{"compound": "Nb13W3", "space_group": "Amm2", "method": "DFT (r2SCAN)", "bare Drude plasma energy [eV]": 7.49, "minimum Drude plasma frequency over polarization directions [eV]": 7.41, "lowest plasmon energy [eV]": 10.47, "−ε1/ε2 at 633 nm": 0.11, "αs (opaque sample) [%]": 32, "T_vis of a 10 nm film [%]": 20}